First-principles data

## MgNi2AsO6 in R3, Si substituting for As, 1 in 4
r2SCAN results
DOS within ~0.4 eV of EF: 0.180 states/eV per atom
spin polarization P close to the Fermi level: 99.65 %
total spin magnetic moment of the cell: 11 μ_B
largest local spin magnetic moment μ_spin: 1.500 μ_B